First-principles data

Compound; Symmetry; Functional; Result
HfMnSb2; P-3m1; r²SCAN; "maximum magnetic moment on an individual atom 4.07 μB; μ_0M 0.53 T; spin polarization ratio at the Fermi energy (absolute value) 9 %; E(lowest non-FM order) − E(FM) 18 meV per magnetic atom"
Ba3Ti2Tc2O11; C2/m; r2SCAN+U; density 6.35 g/cc
Ba2Ac3As4; R-3m; r²SCAN; total magnetic moment per atom 0.0 μ_B/atom
Rb2NaGaAs2; Ibam; HSEsol; V/N 29 Å3/atom